Calculated properties

crystal, space group, method, calculated E_gap [eV], observed
ordered Ga0.5Al0.5GeSi2Te, R3m, HSE06, 1.20, -
ZnSnSbP, Cc, HSE06, 0.93, -
2H-molybdenum diselenide, -, G0W0 with spin-orbit coupling, 1.34, "band gap = 1.09 eV (indirect, bulk)"
LiAl3O4(OH)2, R3m, HSE06, 7.85, -